Task: estimate the DFT (PBE) result for wurtzite gallium(III) phosphide.
Answer: shear modulus (Hill average) 50.17 GPa, Young's modulus (Hill average) 123.5 GPa, elastic constant C11 149.5 GPa, elastic constant C12 46.74 GPa and elastic constant C13 30.47 GPa
Experiment gives GaP (F-43m) a Young's modulus of 142 GPa. Experiment gives GaP (zincblende, F-43m) a shear modulus of 58 GPa (isotropic polycrystal average).

Q: What does DFT (PBEsol) give for Li2SnWTe6 in R3?
A: The formation energy is -0.18 eV/atom.

Q: What does AM05 give for ordered Hf0.25Zr0.25Ti0.5Si2 in Amm2 (remark: doubtful: it includes the strain energy of another functional's geometry)?
A: The formation energy is -0.72 eV/atom.

Q: What does DFT (r2SCAN) give for HfSi8Ta3 in Amm2?
A: The density of states within about 0.4 eV of the Fermi level is 0.376 states/eV per atom.